First-principles data

At the r2SCAN level, a Σ = 7 (0001) twist boundary in Ru shows a specific grain-boundary energy of 1.18 J m-2, a grain boundary expansion of 0.120 Å and a specific grain boundary resistance of 0.615 fΩ m².

According to r2SCAN, B substituting for Ge in plane 1 at the interface of amorphous Ti<sub>0.33</sub>(Si,Ge)0.67 on Si<sub>0.5</sub>Ge<sub>0.5</sub> (site 3, with 1 Ti, 2 Ge and 1 Si neighbors, sample 2) has a volume increase due to the dopant of -2.26 Å³, an energy left over after taking out the dopant atom of -0.00059 eV and a residual volume change after dopant removal (absolute value) of 0.096 Å³.

At the HSE06 + spin-orbit coupling level, substitutional S on Si site 1 (1 Ti and 4 Si neighbors) in layer 2 of the a-Ti<sub>0.50</sub>Si<sub>0.50</sub>/Si interface (sample 11) shows an E<sub>seg</sub> relative to the bulk of -1.56 eV and an electron Schottky barrier shift Δφ<sub>Bn</sub> of -0.099 eV.

According to r²SCAN (VASP, on a learned potential's structure, repeats: 2x2x1, spin orbit: False), sulfur migration along Ge-Si¹⁺-O with germanium in place of Si⁰ in model C of the Si(110)/SiO<sub>2</sub> interface (entry 45: Si-Si distance 2.39 Å, Si-O-Si angle 141°) has a ΔE<sub>f</sub> referenced to the same atom in the Si crystal of -0.56 eV.

According to CCSD(T) at the basis limit, the insertion GeH<sub>2</sub> + H<sub>3</sub>Si–SiHCl<sub>2</sub> → H<sub>3</sub>Si–GeH<sub>2</sub>–SiHCl<sub>2</sub> has an E(TS) − E(separated reactants) for insertion of 13.21 kJ/mol and a product energy relative to separated reactants of -186.51 kJ/mol.

According to kinetic Monte Carlo on BEEF-vdW (VASP), oxygen on the (111) face of palladium after a 10-langmuir dose of O<sub>2</sub> at 450 K has a θ<sub>O</sub> of 0.00 ML.

At the r²SCAN (VASP) level, chemisorbed O on 1 ML of Rh on Ru-covered Ag(111) strained by +1.6% shows an O chemisorption energy at 1/4 ML of -3.74 eV, an incremental adsorption energy of O from 1/4 to 1/2 ML coverage of -3.81 eV and an oxygen adsorption energy for the coverage step from 1/2 to 1 ML of -1.64 eV.

At the HSE06 + spin-orbit coupling level, P for Si in the film (site 19, with 7 Ti and 2 Si as neighbours) at a contact of amorphous Ti0.50Si0.50 on Si, wide sample 5 shows an E<sub>seg</sub> relative to the bulk of -0.93 eV and an electron Schottky barrier shift Δφ<sub>Bn</sub> of 0.007 eV.